crystal  space group  system  method  remark  γ_surf [J/m2]  expt.
(11-20)-oriented Al2 Ca1 Si2 surface  P-3m1  film thickness 6.2 Å  DFT-PBEsol  -  1.06  -
(010)-oriented Cd1 Hg2 Te3 surface  Imm2  film thickness 20.7 Å  Stillinger-Weber (force field)  -  0.42  -
(11-20)-oriented C2 Hf1 Nb1 surface  R-3m  film thickness 4.8 Å  DFT-PBE  -  3.43  -
(100)-oriented ordered Ge0.5Si0.5O2 surface  Pmn21  film thickness 7.0 Å  DFT (LDA)  doubtful: it includes the strain energy of another functional's geometry  2.93  -
(11-20)-oriented C1 Ge1 surface  R-3m  film thickness 6.5 Å  DFT-PBE  -  1.29  -
(0001)-oriented Co2 Fe1 surface  P-3m1  film thickness 18.5 Å  DFT (LDA)  doubtful: it includes the strain energy of another functional's geometry  2.75  -
(11-20)-oriented Pb3 S2 Se1 surface  P-3m1  film thickness 4.2 Å  PET-OMat-S (machine-learned potential)  -  0.18  -
(10-10)-oriented C2 Ta1 Ti1 surface  R-3m  film thickness 3.6 Å  DFT-PBEsol  -  3.28  -
(100)-oriented O2 Zr1 surface  P42/nmc  film thickness 9.1 Å  DFT-PBEsol  doubtful: it includes the strain energy of another functional's geometry  1.52  O2 Zr1 (tetragonal, P42/nmc): mean surface energy = 0.9 J/m² (powder, nanostructure, surface enthalpy, nanocrystalline, area from XRD crystallite size, oxide melt solution calorimetry)
(010)-oriented ordered Hf0.5Ti1.5N surface  Amm2  film thickness 10.4 Å  PET-OMAD-S (machine-learned potential)  -  2.07  -
(101)-oriented As2 Ca1 Co2 surface  I4/mmm  film thickness 7.4 Å  DFT-PBEsol  -  1.18  -
(001)-oriented Nb1 Si6 W2 surface  C2/m  film thickness 9.0 Å  PET-OMAD-S (machine-learned potential)  -  2.72  -
(11-20)-oriented ordered ZnS0.5Se0.5 surface  P3m1  film thickness 7.9 Å  PET-OMAD-S (machine-learned potential)  -  0.37  -
(11-20)-oriented Ga1 Li1 Se2 surface  R3m  film thickness 12.2 Å  r2SCAN+D3(BJ)  doubtful: it includes the strain energy of another functional's geometry  0.36  -
(11-20)-oriented As2 Sn1 Zn1 surface  P3m1  film thickness 8.4 Å  DFT-PBE  -  0.44  -
(010)-oriented Ge1 N4 Sn2 surface  P21/m  film thickness 5.0 Å  vdW-DF-cx  doubtful: it includes the strain energy of another functional's geometry  1.73  -
wurtzite GaAs  P63mc  (10-10) surface, 6.9 Å film  DFT-PBEsol  -  0.60  GaAs (F-43m): surface energy = 0.87 J/m² ((110) face, fracture energy, fracture experiments)
(110)-oriented Mg1 O1 surface  Fm-3m  film thickness 9.0 Å  r2SCAN+D4  -  2.61  Mg1 O1 (Fm-3m): surface energy = 1.2 J/m² (single crystal, solid-vapour)
(10-10)-oriented Mo1 W2 surface  P-3m1  film thickness 15.4 Å  DFT-r2SCAN  -  3.61  -
(0001)-oriented alpha-Gd surface  -  film thickness 5.8 Å  DFT-r2SCAN  doubtful: it includes the strain energy of another functional's geometry  0.91  -
(11-20)-oriented Pb1 S1 surface  P63mc  film thickness 4.1 Å  DFT-PBEsol  -  0.27  -
(100)-oriented Pb1 S2 Sn1 surface  C2/m  film thickness 14.4 Å  PET-OMat-S (machine-learned potential)  -  0.36  -
WC-type TaC  P-6m2  (11-20) surface, 9.1 Å film  RPBE  doubtful: it includes the strain energy of another functional's geometry  2.56  TaC (phase not stated): mean surface energy = 1.29 J/m² (1373 K)
(11-20)-oriented ordered Na1.5Li1.5Bi surface  P-6m2  film thickness 5.2 Å  PET-OMAD-S+D3(BJ) (machine-learned potential)  -  0.55  -